We ran CCSD(T)//ωB97X-D3(BJ) on the electron-impact fragmentation of WFCl3 gas into the cation WCl3⁺ and the atomic anion F⁻ (remark: not checked against measurements; a ground state's spin is unsure) and found that its reaction threshold energy from thermochemistry at 0 K is 9.91 eV.
We ran PBE0-D3(BJ)//ωB97X-D3(BJ) on the gas-phase dissociative electron attachment e⁻ + SiH(NCO) → Si(NCO) + H⁻ (remark: not checked against measurements) and found that its reaction threshold energy from thermochemistry at 0 K is 2.35 eV.
When the gas-phase dissociative electron attachment e⁻ + In(MeCp)Me2 → In(MeCp)Me + CH3⁻ is calculated with PBE0-D3(BJ)//ωB97X-D3(BJ) (remark: not checked against measurements), the reaction threshold energy from thermochemistry at 0 K is 2.50 eV.
We ran PBE0-D3(BJ)//ωB97X-D3(BJ) on the electron-impact fragmentation of BH3(NH3) gas into the cation BH2(NH3)⁺ and the atomic anion H⁻ (remark: not checked against measurements) and found that its reaction threshold energy from thermochemistry at 0 K is 9.34 eV.
We ran r2SCAN-D4//ωB97X-D3(BJ) on the gas-phase dissociative ionization e⁻ + GeMe(SiH3) → Ge(SiH3) + CH3⁺ + 2 e⁻ (remark: not checked against measurements) and found that its reaction threshold energy from thermochemistry at 0 K is 12.61 eV.
When the gas-phase ion-pair formation e⁻ + AlMe(SiH3) → AlMe⁺ + SiH3⁻ + e⁻ is calculated with CCSD(T)//ωB97X-D3(BJ) (remark: not checked against measurements), the reaction threshold energy from thermochemistry at 0 K is 7.88 eV.
We ran r2SCAN-D4//ωB97X-D3(BJ) on gas-phase negative ion formation via e⁻ + SiHF2Cl → SiHFCl⁻ + F (remark: not checked against measurements) and found that its reaction threshold energy from thermochemistry at 0 K is 4.80 eV.
We ran B2GP-PLYP-D3(BJ)//ωB97X-D3(BJ) on the gas-phase ion-pair formation e⁻ + WF2(NH2) → WF2⁺ + NH2⁻ + e⁻ (remark: not checked against measurements; a ground state's spin is unsure) and found that its reaction threshold energy from thermochemistry at 0 K is 11.77 eV.
We ran r2SCAN-D4//ωB97X-D3(BJ) on the gas-phase dissociative ionization e⁻ + Ga(acac)2 → Ga(acac)⁺ + acac + 2 e⁻ (acac: acetylacetonato) (remark: not checked against measurements) and found that its reaction threshold energy from thermochemistry at 0 K is 9.96 eV.
When the gas-phase dissociative ionization e⁻ + InMe(SiMe3) → InMe⁺ + SiMe3 + 2 e⁻ is calculated with r2SCAN-D4//ωB97X-D3(BJ) (remark: not checked against measurements), the reaction threshold energy from thermochemistry at 0 K is 8.35 eV.
We ran ωB97M-V//ωB97X-D3(BJ) on the gas-phase dissociative ionization e⁻ + BBr3(NCMe) → BBr2(NCMe) + Br⁺ + 2 e⁻ (NCMe: acetonitrile) (remark: not checked against measurements) and found that its reaction threshold energy from thermochemistry at 0 K is 14.60 eV.
We ran r2SCAN-D4//ωB97X-D3(BJ) on the gas-phase dissociative electron attachment e⁻ + GeMe3F → GeMe2F + CH3⁻ (remark: not checked against measurements) and found that its reaction threshold energy from thermochemistry at 0 K is 3.33 eV.
When the gas-phase dissociative electron attachment e⁻ + SiH(NH2)3 → Si(NH2)3 + H⁻ is calculated with r2SCAN-D4//ωB97X-D3(BJ) (remark: not checked against measurements), the reaction threshold energy from thermochemistry at 0 K is 3.14 eV.
We ran r2SCAN-D4//ωB97X-D3(BJ) on the gas-phase dissociative ionization e⁻ + FeCpH(CO)2 → FeCpH(CO)⁺ (rearranged) + CO + 2 e⁻ (remark: not checked against measurements) and found that its reaction threshold energy from thermochemistry at 0 K is 9.63 eV.
We ran r2SCAN-D4//ωB97X-D3(BJ) on the gas-phase DEA pathway from PCl2(SH) to the fragment anion SH⁻ and its neutral counterpart PCl2 (remark: not checked against measurements) and found that its reaction threshold energy from thermochemistry at 0 K is 0.33 eV.
When the gas-phase dissociative electron attachment e⁻ + SiMe2(iBu) → SiMe2⁻ + iBu is calculated with PBE0-D3(BJ)//ωB97X-D3(BJ) (remark: not checked against measurements), the reaction threshold energy from thermochemistry at 0 K is 2.14 eV.
When the gas-phase dissociative electron attachment e⁻ + FeCpH(CO) → FeCp(CO)⁻ + H is calculated with B2GP-PLYP-D3(BJ)//ωB97X-D3(BJ) (remark: not checked against measurements), the reaction threshold energy from thermochemistry at 0 K is 1.71 eV.
We ran B2GP-PLYP-D3(BJ)//ωB97X-D3(BJ) on the gas-phase dissociative ionization e⁻ + MoCl3(NMe2) → MoCl3 + NMe2⁺ + 2 e⁻ (remark: not checked against measurements; a ground state's spin is unsure; the ion is taken intact, though it has a lower isomer) and found that its reaction threshold energy from thermochemistry at 0 K is 11.89 eV.
We ran r2SCAN-D4//ωB97X-D3(BJ) on dissociative electron attachment to gas-phase InH(OH)2 producing InH(OH)⁻ and OH (remark: not checked against measurements) and found that its reaction threshold energy from thermochemistry at 0 K is 1.96 eV.
When the gas-phase ion-pair formation e⁻ + nBuOH → nPr⁺ (rearranged) + CH2OH⁻ + e⁻ (parent molecule: 1-butanol) is calculated with B2GP-PLYP-D3(BJ)//ωB97X-D3(BJ) (remark: not checked against measurements), the reaction threshold energy from thermochemistry at 0 K is 11.03 eV.
When the gas-phase dissociative electron attachment e⁻ + RuCl3(NH2) → RuCl2(NH2)⁻ + Cl is calculated with r2SCAN-D4//ωB97X-D3(BJ) (remark: not checked against measurements), the reaction threshold energy from thermochemistry at 0 K is 0.54 eV.
When the gas-phase dissociative electron attachment e⁻ + AuMe2 → AuMe⁻ + CH3 is calculated with PBE0-D3(BJ)//ωB97X-D3(BJ) (remark: not checked against measurements), the reaction threshold energy from thermochemistry at 0 K is 0.51 eV.
When the appearance of F⁺ from gaseous SnF(OH) under electron impact (co-products: Sn(OH) + 2 e⁻) is calculated with B2GP-PLYP-D3(BJ)//ωB97X-D3(BJ) (remark: not checked against measurements), the reaction threshold energy from thermochemistry at 0 K is 22.67 eV.
We ran r2SCAN-D4//ωB97X-D3(BJ) on the gas-phase ion-pair formation e⁻ + HfH → Hf⁺ + H⁻ + e⁻ (remark: not checked against measurements; includes a large, rough spin-orbit shift; an atom's spin-orbit lowering may be too small) and found that its reaction threshold energy from thermochemistry at 0 K is 8.67 eV.
We ran PBE0-D3(BJ)//ωB97X-D3(BJ) on the gas-phase dissociative ionization e⁻ + AcOEt → CH3CH2OCO + CH3⁺ + 2 e⁻ (parent molecule: ethyl acetate) and found that its reaction threshold energy from thermochemistry at 0 K is 13.91 eV.
We ran r2SCAN-D4//ωB97X-D3(BJ) on the gas-phase dissociative ionization e⁻ + Si(NH2)(OMe)3 → Si(NH2)(OMe)2 + OCH3⁺ (rearranged) + 2 e⁻ (remark: not checked against measurements) and found that its reaction threshold energy from thermochemistry at 0 K is 12.36 eV.
We ran B2GP-PLYP-D3(BJ)//ωB97X-D3(BJ) on the gas-phase ion-pair formation e⁻ + AlMe(SiMe3) → Al(SiMe3)⁺ + CH3⁻ + e⁻ (remark: not checked against measurements) and found that its reaction threshold energy from thermochemistry at 0 K is 8.66 eV.
We ran CCSD(T)//ωB97X-D3(BJ) on the gas-phase dissociative ionization e⁻ + TaO(OH)2 → Ta(OH)2 + O⁺ + 2 e⁻ (remark: not checked against measurements; a ground state's spin is unsure) and found that its reaction threshold energy from thermochemistry at 0 K is 21.33 eV.
We ran r2SCAN-D4//ωB97X-D3(BJ) on electron-impact ion-pair formation of Ge⁺ and O⁻ from gas-phase GeO (remark: not checked against measurements) and found that its reaction threshold energy from thermochemistry at 0 K is 13.22 eV.
When gas-phase negative ion formation via e⁻ + SnClI → SnI⁻ + Cl is calculated with ωB97M-V//ωB97X-D3(BJ) (remark: not checked against measurements), the reaction threshold energy from thermochemistry at 0 K is 2.33 eV.
We ran ωB97M-V//ωB97X-D3(BJ) on Ni atom loss on electron ionization of gas-phase Ni(OAc) (giving rearranged OAc⁺ + 2e⁻) (remark: not checked against measurements) and found that its reaction threshold energy from thermochemistry at 0 K is 11.73 eV.
We ran ωB97M-V//ωB97X-D3(BJ) on the gas-phase electron-impact dissociative ionization e + SnBr3 → SnBr2⁺ + Br + 2e (remark: not checked against measurements) and found that its reaction threshold energy from thermochemistry at 0 K is 10.86 eV.